DFT results

| compound | system | method | remark | relative energy with respect to the bulk rutile phase (P42/mnm) [meV per cation] |
|---|---|---|---|---|
| freestanding (100)-oriented brookite (Pbca) TiO₂ film 2 cation layers thick | 9.2 x 5.4 x 5.1 Å reference cell for hkl, uncovered surfaces | r²SCAN on r²SCAN+rVV10 geometries | not checked against measurements; the film left that phase as it relaxed, and what it became depends on the search; these methods wrongly put other TiO2 phases below rutile | 672.0 |